{"compound": "wurtzite ZnO containing 33.3 at.% strontium relative to total cations", "system": "unstressed, one Zn32Sr16O48 SQS, uniform polarity inversion across the flat-layer hexagonal state", "method": "r2SCAN+rVV10", "remark": "this method missed its lab check; real films switch at far lower fields", "intrinsic coercive field from the path's steepest slope (forward) [MV/cm]": 18.0, "intrinsic coercive field from the path's steepest slope (backward) [MV/cm]": 20.8}
{"compound": "vacancy-compensated Y-doped Pca2₁ Hf0.5Zr0.5O2, Y on 6.25% of cation sites and vacancies on 1.56% of O sites", "system": "ε = +1% (biaxial), (001) film, Hf15Zr15Y2O63 SQS supercell, uniform P reversal, spacer and polar layers trading places", "method": "GGA-PBEsol", "remark": "the same calculation in r2SCAN+rVV10 missed its lab check; real films switch at far lower fields", "intrinsic coercive field from the path's steepest slope (forward) [MV/cm]": 17.1, "intrinsic coercive field from the path's steepest slope (backward) [MV/cm]": 22.3}
{"compound": "Pca2_1 ZrO2:Ta with 12.5% Ta and 3.12% charge-compensating vacancies, both on the cation sublattice", "system": "σ = 0, one Zr27Ta4O64 SQS supercell, coherent polarization reversal with polar/spacer layer exchange", "method": "r2SCAN+rVV10", "remark": "this method missed its lab check; real films switch at far lower fields", "intrinsic coercive field from the path's steepest slope (forward) [MV/cm]": 7.6, "intrinsic coercive field from the path's steepest slope (backward) [MV/cm]": 7.5}
{"compound": "Ca-doped polar orthorhombic (Pca2_1) ZrO2 with Ca on 3.12% of cation sites, compensating vacancies on 1.56% and uncompensated vacancies on 1.56% of the O sites", "system": "0 GPa, one Zr31CaO62 quasirandom supercell, spatially uniform +P to −P switching, tetragonal pathway", "method": "r²SCAN", "remark": "the same calculation in r2SCAN+rVV10 missed its lab check; real films switch at far lower fields", "intrinsic coercive field from the path's steepest slope (forward) [MV/cm]": 7.8, "intrinsic coercive field from the path's steepest slope (backward) [MV/cm]": 5.5}